Simulation summary

| Compound | System | Functional | Remark | ¹¹⁵In NQCC (C_Q) [MHz] |
|---|---|---|---|---|
| InGaZnO4 quenched into the amorphous state at 3 K ps⁻¹ | In atom (bonded to 5 O and 1 H; to 6 O without the defect; 1.96 Å from the defect) at an O vacancy holding one H (charge +1; as H on metal; the missing O was bonded to 2 Ga and 1 Zn; nearest metals Ga at 1.8 Å, Ga at 2.0 Å, Zn at 2.7 Å, Zn at 2.9 Å and Zn at 3.2 Å) | HSE06 on r2SCAN geometries | such values missed their lab check, which had only other elements; a learned potential made the glass | -161 |